DFT-PBEsol run on α-cristobalite SiO2(101) with 4.9 single silanols per nm², band of the umbrella of CH3 bonded to C (mixed with the wag of CH2 bonded to C and N; 8 modes per cell) at the reacting site after the step O-H* + Hf(NEt2)4 → O-Hf(NEt2)3* + HNEt2, 1.6 nm² cell (remark: not checked against measurements; the product may have lower forms) finished: per-cell infrared absorption intensity for light polarized normal to the surface = 22 km/mol